Within PBEsol, a sheet of MnBi2Te4 (remark: without LO-TO splitting) is found to have an ω_max(Γ) of 157 cm-1.
fluorite-type strontium chloride (space group No. 225) ((001) in-plane biaxial strain of +2%) was studied in PBE (remark: without LO-TO splitting), where its ω_max(Γ) equals 174 cm-1.
Al4TeSe2S (space group P3m1) was studied in SevenNet-l3i5+D3(BJ) (machine-learned potential) (remark: without LO-TO splitting), where its ω_max(Γ) equals 519 cm-1.
MgZnGe2O6 (space group No. 146) was studied in rigid-ion Morse (force field) (remark: without LO-TO splitting), where its ω_max(Γ) equals 865 cm-1.
Within MACE-MPA-0 (machine-learned potential), NbSiC2 (space group No. 156) (remark: without LO-TO splitting) is found to have an ω_max(Γ) of 713 cm-1.
Within PBEsol, InBPSb (space group No. 160) (remark: without LO-TO splitting) is found to have an ω_max(Γ) of 681 cm-1.
Within PBE, Na3AuI4 (space group No. 166) (remark: without LO-TO splitting) is found to have an ω_max(Γ) of 167 cm-1.
rutile tin dioxide (space group No. 136) ((001) in-plane biaxial strain of -1%) was studied in rigid-ion Morse (force field) (remark: without LO-TO splitting), where its ω_max(Γ) equals 881 cm-1. Experiment gives unstrained SnO2 (rutile, P42/mnm) a highest zone-centre phonon of 777 cm⁻¹ (single crystal, B2g mode).